| crystal | symmetry | case | method | result |
|---|---|---|---|---|
| YSc3O6 | P21/m | - | DFT-r2SCAN | static permittivity 19.8 |
| PbCdPtPd (010) surface | Cmcm | slab: large | RPBE | adsorption energy of SH by RPBE -0.24 eV; adsorption energy of NH3 by RPBE -0.09 eV; adsorption energy of SH less that of NH3 by RPBE -0.15 eV |
| RhAg<sub>3</sub>F<sub>6</sub> | C2/m | - | DFT-HSE06 | computed band gap 2.68 eV |
| Si<sub>15</sub>O<sub>8</sub>N<sub>14</sub> (010) surface | Pc | - | DFT-r2SCAN | surface energy 2.10 J/m² |
| Nb2Mo2O11 | Pmn21 | - | DFT-r2SCAN | energy of formation -2.44 eV per atom |
| Ni8Al2P | I4/mmm | - | DFT-r2SCAN | density 7.52 g/cm³; energy above competing phases 26 meV/atom; cohesive energy 4.81 eV/atom; states at Fermi level 0.44 per eV per atom |
| Nb<sub>2</sub>CTeSe | P3m1 | spin-restricted | r²SCAN+rVV10 | density 7.25 g/cm³; cohesive energy 6.05 eV/atom |
| CuRbTe (001) surface | P4/nmm | - | r²SCAN+rVV10 | semilocal ionisation energy 1.60 eV; semilocal electron affinity 0.84 eV |
| Hf<sub>2</sub>SrN<sub>3</sub> | P-3m1 | - | DFT-r2SCAN | density 10.15 g/cm³; cohesive energy 6.54 eV/atom; states at Fermi level 0.202 per eV per atom |
| Mn<sub>4</sub>MgN<sub>5</sub> | I4/m | - | DFT-r2SCAN | net moment 0.00 μB per atom |
| Al<sub>2</sub>Ag<sub>6</sub>Ti | I4/mmm | - | DFT-r2SCAN | computed band gap 0.00 eV |
| Mg2TiO4 | Pnma | - | DFT-r2SCAN | net moment 0.00 μB per atom |
| SrPdTe | P213 | - | DFT-r2SCAN | volume 27.9 Å³ per atom |
| Tl<sub>4</sub>SiCS<sub>6</sub> (100) surface | P-1 | - | r²SCAN+rVV10 | surface energy 0.21 J/m² |
| Al<sub>7</sub>BeEr<sub>8</sub>O<sub>24</sub> | P1 | - | r²SCAN0 | energy of formation -3.64 eV per atom |
| Al<sub>9</sub>Lu<sub>2</sub>Gd<sub>4</sub>SiO<sub>23</sub>N | C2 | - | DFT-r2SCAN | computed band gap 3.43 eV |